Simulation summary

According to GGA-PBEsol, Re3Ge (space group I4/mmm) (remark: without LO-TO splitting) has a highest zone-center phonon frequency of 200 cm-1.

At the MACE-MPA-0 (machine-learned potential) level, Sc5SeS4 (space group R-3m) (remark: without LO-TO splitting) shows a highest zone-center phonon frequency of 304 cm-1.

According to PET-OMat-S (machine-learned potential), Al4MgSr (space group P6/mmm) (remark: without LO-TO splitting) has a highest zone-center phonon frequency of 306 cm-1.

At the GGA-PBEsol level, LaHfP2 (space group R-3m) (remark: without LO-TO splitting) shows a highest zone-center phonon frequency of 337 cm-1.